DFT results

DD-r2SCAN gives Be at a substitutional site in diamond cubic silicon [Fd-3m, No. 227] (net spin 0 μB at charge 0 and 1 μB at charge -1) (remark: the spin is unsure; depends on the cell's size; such values missed their lab check) an E(q = 0, Req of q = -1) − E(q = 0, Req of q = 0) of 0.02 eV, a HR factor, q = 0, starting at the q = -1 geometry of 1.2, an effective phonon energy at charge 0, 0/-1 configuration coordinate of 17 meV, an E(q = -1, Req of q = 0) − E(q = -1, Req of q = -1) of 0.01 eV, a HR factor, q = -1, starting at the q = 0 geometry of 0.47 and an effective phonon energy at charge -1, 0/-1 configuration coordinate of 22 meV.

HSE06 predicts that Re on the Hf site in m-hafnia (net spin 0 μB at charge -3 and 1 μB at charge -4, in a metastable form at charge -3) (remark: one charge is never the lowest (negative U); a lower electronic state was found; such values missed their lab check) has an E(q = -3, Req of q = -4) − E(q = -3, Req of q = -3) of 0.99 eV, a HR factor, q = -3, starting at the q = -4 geometry of 26, an effective phonon energy at charge -3, -3/-4 configuration coordinate of 31 meV, an E(q = -4, Req of q = -3) − E(q = -4, Req of q = -4) of 1.02 eV, a HR factor, q = -4, starting at the q = -3 geometry of 27 and an effective phonon energy at charge -4, -3/-4 configuration coordinate of 31 meV.